Simulation summary

Compound & Space group & Case & Method & Remark & Result \\
\hline
Sr3HfSn2O9 & P4/mmm & - & GGA-PBEsol & - & lattice constant a 4.082 angstrom; lattice parameter c 12.18 angstrom; mass density 6.731 g/cm³; avg. NN distance r$_{NN}$ 2.201 angstrom \\
Ga$_4$TeSe$_2$S & #156 & - & PBE+D3(BJ) & - & electron band mass 0.11 m₀ \\
ZrV$_3$Si$_8$ & #21 & - & SevenNet-l3i5 (machine-learned potential) & - & average volume per atom 13.7 Å^3/atom \\
SnAl$_2$ & #58 & - & r2SCAN meta-GGA & - & formation energy 0.38 eV/atom \\
Pd$_3$IrPt$_2$Ge$_3$ & #6 & ε$_{biax}$ = +3% in the (010) plane & GGA-PBE & - & computed band gap 0.00 eV \\
GaAlO$_3$ & #8 & +1% [001] uniaxial strain & GGA-PBEsol & - & largest Ga–ligand distance in the first coordination shell 2.051 angstrom; average transverse strain -0.338 % \\
PbSi$_3$C$_2$Ge$_2$ & #35 & at a pressure of 5 GPa & PET-OMat-S (machine-learned potential) & - & average volume per atom 16.5 Å^3/atom \\
Mg$_2$AuAg & #225 & ε$_{biax}$ = -1.5% in the (111) plane & revPBE & doubtful & E$_{strain}$ 3.574 meV atom⁻¹ \\